GaIn2La3 (P-3m1)
functional: PBEsol
remark: without LO-TO splitting
highest optical phonon frequency at Γ: 145 cm^-1

SnZnCu2Se4 (I-42m), point defect Pd_Cu, 1 out of 8
functional: r2SCAN
cell length a: 5.683 Å
unit-cell parameter c: 11.54 Å
mean dopant-site bond length (CN = 4): 2.490 Å
volumetric strain based on volume per atom: 0.758 %

Co3Ti, film with its surfaces parallel to the (0001) planes, ~8 Å thick
functional: BEEF-vdW
remark: doubtful
calculated E_gap: 0.0 eV

Sn6Nb6Ca (P6/mmm), point defect Ga_Sn (site 1 of 3), 1 out of 12
functional: TM
remark: doubtful: it includes the strain energy of another functional's geometry
ΔE_sub: 0.6 eV

Al2B4N5P (P1), point defect C_N (site 2 of 3), 1 out of 15
functional: r2SCAN+D3(BJ)
calculated widest band gap in the vicinity of the Fermi level: 1.822 eV
calculated energy separation between the highest filled and lowest empty states: 0.000 eV

NiIn2 (Fddd)
functional: BEEF-vdW
remark: doubtful: it includes the strain energy of another functional's geometry
heat of formation: -0.1 eV atom⁻¹

Sn6Ru4Ca (I-42m), point defect Al_Sn (site 1 of 2), 1 out of 18
functional: r2SCAN
ΔE_sub: 0.3 eV

La3N2S (P-3m1), (11-20) face, thickness t = 9.5 Å
functional: PBEsol
E_surf: 1.2 J m-2

La3InGa (Fmmm)
functional: PET-MAD-S 1.6 (machine-learned potential)
V/N: 30 Å³/atom

TlAl3Au4Ti4 (P-43m)
functional: HSE06
heat of formation: -0.4 eV atom⁻¹

Ta4NbMo3 (Pmmm), neutral Ta vacancy (next to 6 Mo, 2 Nb and 6 Ta), 32-atom cell, from the pure elements
functional: r2SCAN
ΔE_f: 4.2 eV

In7GaAs5Sb3 (Pm), S substituting for As (site 4 of 5), 1 in 10
functional: r2SCAN+SOC
calculated energy separation between the highest filled and lowest empty states: 0.000 eV

Cu2Ta (P6/mmm), (11-20) face, thickness t = 6.3 Å
functional: PET-OMat-S (machine-learned potential)
E_surf: 2.1 J m-2

Cd4SSe2Te (Amm2)
functional: r2SCAN
compression modulus: 50 GPa

Hf4PdCu (P4/mmm), (110) surface, 11.2 Å film
functional: r2SCAN+D3(BJ)-ATM
work function φ: 3.9 eV

ZrSnO3 (R-3)
functional: r2SCAN
remark: doubtful
m_e*: 0.96 mₑ

Re3Ti5 (Pmm2)
functional: r2SCAN+SOC
V/N: 16 Å³/atom

Zn3Hg2S4Se (Cm)
functional: Stillinger-Weber (force field)
compression modulus: 74 GPa

FeSb2F8 (C2/m)
functional: PET-OMat-S (machine-learned potential)
V/N: 16 Å³/atom

Re3P4 (P-1), point defect V_P[0] (next to 5 Re), 35-atom supercell, Re-rich conditions
functional: r2SCAN
ΔE_f: 2.2 eV

clinohedrite (CaH2ZnSiO5), point defect O_i[0], 40-atom simulation cell
functional: HSE06
calculated widest band gap in the vicinity of the Fermi level: 5.587 eV
calculated energy separation between the highest filled and lowest empty states: 5.587 eV

Au3PtZr2Hf2 (I4mm)
functional: PET-OMat-S (machine-learned potential)
heat of formation: -0.6 eV atom⁻¹

AgCeSi2 (Cmcm), (0 0 1) face, thickness t = 4.1 Å
functional: PET-OMat-S (machine-learned potential)
E_surf: 1.0 J m-2

Nb2SSe3 (P-6m2), Ta substituting for Nb (site 1 of 3), 1 in 12
functional: MACE-MPA-0 (machine-learned potential)
remark: doubtful: it includes the strain energy of another functional's geometry
ΔE_sub: -0.2 eV

MgLaAgSi2 (I-4m2), (100) surface, 6.4 Å film
functional: HSE06
work function φ: 3.9 eV

SnIn (Pmmn), (0 0 1) face, thickness t = 6.7 Å
functional: r2SCAN
E_surf: 0.2 J m-2

Ga2SSeTe (Cm)
functional: LDA
calculated E_gap: 0.4 eV

CsCl-type RuSi, point defect Ag_Ru, 1 out of 16
functional: r2SCAN+rVV10
density of states within about 0.4 eV of the Fermi energy: 0.251 states/eV per atom

Ga4InP3NSb (Cm)
functional: PBEsol
density of states within about 0.4 eV of the Fermi energy: 0.120 states/eV per atom

SnInSb (R3m)
functional: mBEEF
remark: doubtful: it includes the strain energy of another functional's geometry
heat of formation: 0.0 eV atom⁻¹

Al7Ag4 (C2/m)
functional: HSE06
density of states within about 0.4 eV of the Fermi energy: 0.266 states/eV per atom

IrRuW2 (C2/m)
functional: MS-B86bl
remark: doubtful: it includes the strain energy of another functional's geometry
ΔH_mix relative to WIr (Pmma) and WRu (Pmma): -11.59 meV/atom